| compound | symmetry | system | functional | calculated E_gap [eV] |
|---|---|---|---|---|
| NbSeBr | R3m | - | DD-r2SCANH with spin-orbit coupling | 1.04 |
| YAgSe2 | P212121 | - | HSE06 hybrid DFT | 1.99 |
| La2GeBr2 | R-3m | - | HSE06 hybrid DFT | 0.71 |
| KMg2Sb2 | P-3m1 | spin polarisation off | r2SCAN meta-GGA | 0.00 |
| Ag4VO4Cl | P4/nmm | - | HSE06 hybrid DFT | 1.63 |
| Cs2AuCrBr6 | I4/mmm | - | r2SCAN+rVV10 | 0.76 |
| Ca2YSbO6 | P21/c | - | HSE06 hybrid DFT | 5.83 |
| CsNa2AuO2 | Pnnm | - | r2SCAN meta-GGA | 2.32 |
| CoRuP | F-43m | - | r2SCAN meta-GGA | 0.00 |
| RbAgC2 | P-6m2 | start: r²SCAN | GW (G0W0@r2SCAN) | 5.17 |
| Ra2RuH6 | Fm-3m | - | HSE06 hybrid DFT | 3.11 |
| AcRhTe | P213 | - | HSE06 hybrid DFT | 0.00 |